DFT results

Within PBEsol on HSE06 geometries, Au on Ga's site in zinc-blende GaP (F-43m) (charge -1, spin 1/2, about Cs symmetry, nucleus: P with 4 Ga at 2.36 to 2.38 Å, 3.85 Å from the atom with the most spin, mean of 2 alike) (remark: the isotropic part lacks core polarization; in a test radical the isotropic part was over 25% off the all-electron value) is found to have an isotropic hfcc a(³¹P) of 34.0 MHz and a ³¹P dipolar HFC A_dip (A∥ = A_iso + 2A_dip) of 13.6 MHz.